Computed values

* 1T-PtSe₂, free-standing 2D crystal, 1 layer: SevenNet-0 (machine-learned potential) (remark: doubtful: it includes the strain energy of another functional's geometry) cleavage energy E_cl -0.09 J/m2
* In2SeS (P3m1), sheet, 2 layers: PBE+D3(BJ) cleavage energy E_cl 0.32 J/m2
* TiPBr (P3m1), free-standing 2D crystal, 2 layers: r2SCAN+D3(BJ)-ATM cleavage energy E_cl 0.33 J/m2
* TaSnS₃Se (Pm), free-standing 2D crystal, 1 layer: r2SCAN+D3(BJ) cleavage energy E_cl 0.33 J/m2
* HfSeTe (P3m1), free-standing 2D crystal, 2 layers: PBE+D3(BJ) cleavage energy E_cl 0.48 J/m2
* SnSSe (P3m1), free-standing 2D crystal, 1 layer: DFT (LDA) cleavage energy E_cl 0.19 J/m2
* BiSbSeTe2 (P2/m), sheet, 1 layer: PBE+D3(BJ) cleavage energy E_cl 0.43 J/m2
* CuSiO₃ (Pmma), free-standing 2D crystal, 2 layers: PBE+D3(BJ) (remark: not the ground state) cleavage energy E_cl 0.61 J/m2